HSE06 on r²SCAN geometries run on amorphous InGaZnO4 with a low mass density of 5.24 g cm⁻³, H atom (neighbours Zn at 1.65 Å (which has 3 O), Ga at 1.96 Å (3 O); nearest O at 2.52 and 2.55 Å) at an O vacancy holding one H (charge -1; as H on metal; the missing O was bonded to 2 Ga and 1 Zn; nearest metals Ga at 1.4 Å, Ga at 1.4 Å, Zn at 1.9 Å, Ga at 3.8 Å and In at 3.8 Å) (remark: such values missed their lab check, which had only other elements; a learned potential made the glass; metals trap two of the electrons, and in HSE06 such forms are almost never as stable as charge +1) finished: C_Q(²H) = 0.042 MHz, asymmetry parameter η of the electric field gradient tensor = 0.61